DFT results

With HSE06 on r2SCAN geometries, we obtain for a Ga atom (bonded to 4 O; 3.43 Å from the defect) at an O vacancy holding two H (charge +2; as one H on metal and a hydroxyl; the missing O was bonded to 2 In, 1 Ga and 1 Zn; nearest metals Ga at 1.9 Å, In at 2.2 Å, In at 2.6 Å, Zn at 2.6 Å and Zn at 3.5 Å) in amorphous InGaZnO4 of low density (4.75 g/cm³) (remark: such values missed their lab check; a learned potential made the glass) a ⁷¹Ga NMR quadrupolar coupling parameter C_Q of 22.4 MHz.
With DD-r2SCAN, we obtain for a substitutional sodium atom (NaC) in cubic diamond (C) (ground-state structure at each charge state q) a relaxation volume ΔV_rel of the 0 charge state of 10.3 Å^3, a slope of the defect formation energy versus biaxial strain in the (001) plane (tensile positive) for charge state 0 of -540 meV/% and a formation energy change per unit tensile strain under [110] uniaxial stress, defect charge 0 of -267 meV/%.
Calculations on the reaction MoO2(acac)2(g) + 1/2 CH3OH(g) → Mo(s) + 4 CH3CHO(g) + 5/2 CO(g) (acac: acetylacetonate) with ωB97M(2) with measured sublimation enthalpies (remark: the same calculation in ωB97M-V missed its lab check) yield a change in enthalpy on reaction, ΔH, at 298 K of 4.28 eV.
With r2SCAN + SOC + Boltzmann transport with a constant mean free path, we obtain for orthorhombic LuNi (Pnma) (r2SCAN-relaxed structure, b < c < a) (remark: not checked against measurements) a transverse orbital magnetoresistance Δρ/ρ at Bλ = 100 T nm (averaged over three axes) of 1.9 %, a transverse orbital magnetoresistance Δρ/ρ at Bλ = 1000 T nm (averaged over three axes) of 45 %, an orbital Δρ∥/ρ0 averaged over three axes at Bℓ = 100 T·nm of 0.57 % and an orbital Δρ∥/ρ0 averaged over three axes at Bℓ = 1000 T·nm of 12 %.
Calculations on the band of the antisymmetric C-H stretch of CH2 bonded to C and N (the lower in wavenumber of 2 such; one mode per cell) at the reacting site after the step Hf(NEtMe)4 → Hf(NEtMe)3* + NEtMe* on p(2×2) asymmetric-dimer phase of bare Si(100) (1.2 nm² per periodic cell) with rev-vdW-DF2 (remark: the product may have lower forms) yield a mean length of the bonds involved in the stretch of 1.114 Å.
Calculations on brookite TiO2 with 1 Al for Ti and 1 Ta for Ti in 16 formula units (lowest arrangement found, stress-free, space group P1) with HSE06 on r2SCAN+rVV10 geometries (remark: not checked against measurements; the brookite cell's phonons weren't tested) yield a calculated energy gap of 3.93 eV.
Calculations on Mg-substituted Pbca HfO₂ (antipolar orthorhombic), Mg/(all cations) = 3.12%, compensating O vacancy site fraction = 1.56% (epitaxially strained to the (111) plane of the polar phase at +1% biaxial strain, in its own lowest-energy orientation, single Hf₃₁MgO₆₃ SQS) with r2SCAN+rVV10 (remark: not checked against measurements) yield a relative energy (polar Pca2_1 film = 0) of -10.0 meV per formula unit.
Calculations on the reaction O-H* + GeH4 → O-GeH3* + H2 on non-crystalline Al₂O₃ with 7.2 surface OH groups per square nanometer (1.11 nm² slab cell, gas phase at 10 Pa) with transition-state theory on ωB97M-V//r2SCAN+rVV10 (remark: r2SCAN+rVV10 missed its lab check on sticking probabilities; a higher saddle may lie on the way; a lower path may exist; includes a surface proton's move; one patch of a glass that a learned potential made; other bonds change too; the slab has a lower form) yield an Arrhenius activation energy of the reaction from the adsorbed state at 250 °C of 1.82 eV and a common logarithm of the forward reaction rate coefficient (per second, from the adsorbed state) at 250 °C of -6.7.
With PBEsol on HSE06 geometries, we obtain for silicon-site chromium (CrSi) in low quartz (O₂Si) (charge 0, spin 1, about C2 symmetry, nucleus: O with 2 Si at 1.61 Å, 4.04 Å from the atom with the most spin, mean of 2 alike) a ¹⁷O Fermi contact term of -0.95 MHz, a ¹⁷O anisotropic hfi parameter (A∥ − a)/2 of -0.24 MHz, an oxygen-17 quadrupole coupling constant (QCC) of -5.03 MHz and a spin-up minus spin-down electron count in the atom's Voronoi cell of 0.001 electrons.
With optB88-vdW//rev-vdW-DF2, we obtain for the reaction Ru(acac)2(CO)2(g) + 18 O3(g) → Ru(s) + 12 CO2(g) + 7 H2(g) + 18 O2(g) (acac: acetylacetonate) (remark: this method missed its lab check, putting depositions too far uphill) a ΔE_rxn (electronic) of -58.80 eV, a Gibbs free energy change at 200 °C for gaseous reactants and products each at 1 bar of -71.35 eV, a Gibbs free energy change at 300 °C for gaseous reactants and products each at 1 bar of -73.74 eV and a Gibbs free energy change at 400 °C for gaseous reactants and products each at 1 bar of -76.11 eV.
With r2SCAN+rVV10, we obtain for a lone sodium (Na) atom on free-standing pristine graphene, lattice stretched 6% in both in-plane directions (at the highest point of the minimum-energy path through the sheet) a distance from the sheet's mid-plane of 0.21 Å, a net atomic charge of Na from Bader analysis of 0.81 e, a Hirshfeld spin moment of Na of 0.06 μ_B, a M_tot of 1 μ_B, a shortest Na-C distance of 2.09 Å and a structural deformation energy of the sheet of 10.73 eV.
Calculations on Zn on Al's site at the 1/2⟨110⟩ edge dislocation in Al (Fm-3m) (Burgers vector 1/2⟨110⟩, line along ⟨112⟩, glide plane (111), one defect per 9.8 Å of line) with r2SCAN on PBEsol geometries (remark: this method missed its lab check) yield a dislocation binding energy Eb (Eb > 0 means attraction) of 0.10 eV.
With ωB97X-D3(BJ), we obtain for gaseous TaHF2⁺ (doublet, cation of: difluorohydridotantalum) a Ta–H distance of 1.739 Å, a Ta(center)–F(ligand) distance of 1.803 Å, a F-Ta-F bond angle of 120 °, a smallest angle between Ta–F and Ta–H bonds at the same Ta atom of 110 ° and a maximum F–Ta–H valence angle of 111 °.
With harmonic transition-state theory on r2SCAN+rVV10//rev-vdW-DF2, we obtain for the reaction SiH3SiH* → SiH3* + SiH* on Si-terminated C54-TiSi2(111) (remark: the same calculation in rev-vdW-DF2 missed its lab check on barriers; the saddle has no imaginary mode on a rigid slab) a log10 of the forward rate constant in s⁻¹ at 200 °C of 9.1, a log10 of the forward rate constant in s⁻¹ at 300 °C of 9.6, a log10 of the forward rate constant in s⁻¹ at 400 °C of 9.8 and a base-10 logarithm of the per-site reverse rate constant in s⁻¹ at 300 °C and unit coverages of 10.2.
With G₀W₀@r2SCAN + r2SCAN relaxation energies, we obtain for interstitial aluminum (Alᵢ) in alpha-N₄Si₃ (P31c) (remark: a lower state may be missing; the guest may have taken a host atom's site; the host's gap may be too narrow; not converged with the cell's size; not checked against measurements) a (1+/2+) CTL above the VBM of 2.32 eV, a (0/1+) CTL above the VBM of 3.73 eV, a (1-/0) CTL above the VBM of 4.28 eV and a (2-/1-) CTL above the VBM of 5.32 eV.
Calculations on gaseous SiHF2Br⁺ (doublet, cation of: bromodifluorosilane) with ωB97X-D3(BJ) yield a Si–H distance of 1.454 Å, a Si(center)–F(ligand) distance of 1.552 Å, a Si–Br distance of 2.421 Å, a smallest angle between Si–Br and Si–F bonds at the same Si atom of 97 °, a maximum Br–Si–F valence angle of 99 ° and a Br–Si–H interatomic angle of 107 °.